Computed values

crystal  symmetry  system  method  result
N$_{2}$SrZr  #166  (10$\bar{1}$7) surface, a half-occupied layer of Sr termination above N  DFT (r2SCAN)  outward displacement of the outermost Sr atoms relative to the slab centre 0.10 Å
B$_{4}$Ir$_{5}$Sr$_{2}$  #69  (111) surface, a half-occupied layer of Ir termination above Sr  DFT (r2SCAN)  outward displacement of the outermost Ir atoms relative to the slab centre -0.23 Å
CaIrZn$_{3}$  #129  (110) surface, a half-occupied layer of CaZn termination above IrZn$_{2}$  DFT (r2SCAN)  outward displacement of the outermost Zn atoms relative to the slab centre -1.44 Å; outward displacement of the outermost Ca atoms relative to the slab centre -0.63 Å
orthorhombic PdSn  -  (101) surface, Pd termination above PdSn  DFT (r2SCAN)  outward displacement of the outermost Pd atoms relative to the slab centre -0.19 Å
BiCaCuSe$_{3}$  #11  (100) surface, Cu termination above Se  r2SCAN+rVV10  outward displacement of the outermost Cu atoms relative to the slab centre -0.22 Å
BeGeP2  I-42d  (101) surface, ending in half a plane of P over Be  DFT (r2SCAN)  outward displacement of the outermost P atoms relative to the slab centre -0.18 Å
CaCoO$_{7}$P$_{2}$  #2  (001) surface, O termination above O and CaP  r2SCAN+U  outward displacement of the outermost O atoms relative to the slab centre -0.38 Å
F$_{6}$GaY  #225  (100) surface, F termination above YGaF$_{4}$  DFT (r2SCAN)  outward displacement of the outermost F atoms relative to the slab centre -0.03 Å
ZrCrP  Pnma  (100) surface, ending in Zr over Cr  DFT (r2SCAN)  outward displacement of the outermost Zr atoms relative to the slab centre -0.23 Å
La3Ni4Si4  Immm  (114) surface, ending in Si over Si and LaNi  DFT (r2SCAN)  outward displacement of the outermost Si atoms relative to the slab centre -0.38 Å
Ti3Al  P63/mmc  (0001) surface, ending in Ti3Al over Ti3Al  DFT (r2SCAN)  outward displacement of the outermost Ti atoms relative to the slab centre -0.09 Å; outward displacement of the outermost Al atoms relative to the slab centre 0.06 Å
Ba$_{3}$CaO$_{9}$Ru$_{2}$  #164  (01$\bar{1}$2) surface, a half-occupied layer of O termination above BaRu  DFT (r2SCAN)  outward displacement of the outermost O atoms relative to the slab centre 0.45 Å
AlAu$_{3}$Mg$_{2}$  #65  (110) surface, a half-occupied layer of Au termination above Mg, Au and Al  DFT (r2SCAN)  outward displacement of the outermost Au atoms relative to the slab centre -0.32 Å
RuZn$_{3}$  #139  (114) surface, RuZn$_{3}$ termination above RuZn$_{3}$  DFT (r2SCAN)  outward displacement of the outermost Ru atoms relative to the slab centre -0.21 Å
Nb$_{5}$Ta  #65  (010) surface, 2 Nb termination above TaNb  DFT (r2SCAN)  outward displacement of the outermost Nb atoms relative to the slab centre -0.18 Å
Ba$_{2}$SnTe$_{5}$  #62  (011) surface, 0.5 Te (out of 2 Te) termination above Ba, 1.5 Te (out of 2 Te) and Te  r2SCAN+rVV10  outward displacement of the outermost Te atoms relative to the slab centre -0.47 Å
Se$_{3}$Sn$_{2}$  #62  (100) surface, Sn (out of SnSe) termination above Se (out of SnSe), Se, Sn (out of SnSe), Se (out of SnSe) and SnSe  r2SCAN+rVV10  outward displacement of the outermost Sn atoms relative to the slab centre -0.03 Å
Cd2TeSe  I-42d  (102) surface, ending in Cd over Cd2Te2Se2  r2SCAN+rVV10  outward displacement of the outermost Cd atoms relative to the slab centre -0.59 Å
Br$_{3}$NiRb  #194  (11$\bar{2}$0) surface, a half-occupied layer of RbNiBr termination above Br  r2SCAN+U+rVV10  outward displacement of the outermost Br atoms relative to the slab centre 0.66 Å; outward displacement of the outermost Rb atoms relative to the slab centre -0.36 Å; outward displacement of the outermost Ni atoms relative to the slab centre -0.46 Å
GaRh$_{4}$Zn$_{2}$Zr  #123  (001) surface, a half-occupied layer of ZnGa termination above 2 Rh  DFT (r2SCAN)  outward displacement of the outermost Zn atoms relative to the slab centre -0.07 Å; outward displacement of the outermost Ga atoms relative to the slab centre -0.42 Å
PdSr$_{2}$  #62  (001) surface, Sr termination above Pd, Sr and Sr  DFT (r2SCAN)  outward displacement of the outermost Sr atoms relative to the slab centre -0.38 Å
In$_{4}$S$_{2}$Se$_{3}$  #12  (100) surface, a half-occupied layer of Se termination above In  r2SCAN+rVV10  outward displacement of the outermost Se atoms relative to the slab centre -0.13 Å
TaSb2  C2/m  (001) surface, ending in Sb over Ta  DFT (r2SCAN)  outward displacement of the outermost Sb atoms relative to the slab centre -0.28 Å
Ba5Si8O21  C2/c  (100) surface, ending in O over Ba  DFT (r2SCAN)  outward displacement of the outermost O atoms relative to the slab centre -0.08 Å